Within r²SCAN, O_i[0] in YNbO4 (yttrium niobium oxide) in P2/c, No. 13 (24-atom cell, from the pure elements) is found to have an E_f of 1.41 eV. Within optB88-vdW, Y2MnSnO6 (yttrium manganese tin oxide) in R3, No. 146 is found to have a maximum atom-resolved spin moment of 4.489 Bohr magnetons. Within r²SCAN+D3(BJ), a free-standing 2D crystal of NbMoSe4 (niobium molybdenum selenide) in C2/m, No. 12 (2 layers) is found to have a calculated bandgap energy of 0.00 eV. Within r²SCAN, Nb_W in intermetallic WGa4 in Im-3m, No. 229 (1 in 5) is found to have an a-axis lattice constant of 5.879 angstrom, a mean dopant-site bond length (CN = 8) of 2.571 angstrom and a relative variation of the volume per atom of 1.747 %. Within PBEsol, intermetallic ZnIr2Sn2 (10-10) in P-3m1, No. 164 (11.3 Å film) is found to have an electron work function of 4.65 eV. A free-standing 2D crystal of HfVS2Se2 in C2/m, No. 12 (2 layers) was studied in HSE06+D3(BJ) (remark: doubtful), where its electron work function equals 6.16 eV. Va_Ru[0] in SrRuSi3 (strontium ruthenium silicide) in I4mm, No. 107 (25-atom cell) was studied in r²SCAN, where its density of states within about 0.4 eV of the Fermi energy equals 0.381 states/eV per atom. Within HSE06, Se_Ag (site 2 of 2) in Ag3AsS4 in Pmn2_1, No. 31 (1 in 12) is found to have an energy of substitution of 1.71 eV. The (110) surface of HfPdAgIn in F-43m (7.0 Å film) was studied in r²SCAN+rVV10, where its electron work function equals 4.43 eV. Within PBEsol, intermetallic Ta3AgAu in I4mm, No. 107 (remark: doubtful: it relaxed to a cell whose proportions differ from the given one's by over 8%) is found to have a shear sound speed (polycrystalline) of 2.119 km/s and a Debye temperature from elastic constants of 274.3 K. Within PBEsol, a neutral Ru-on-Ca antisite in Ca6RuO8 in I4/mmm (30-atom cell) is found to have an average outward movement of the atoms coordinating the defect site of -0.146 angstrom and a displacement d_max of the most displaced host atom of 0.192 angstrom. Within N12, a neutral Al-on-Hf antisite in Hf2IrAl8 in P4/mmm (33-atom cell, from the pure elements) (remark: doubtful: it includes the strain energy of another functional's geometry) is found to have an E_f of 2.04 eV.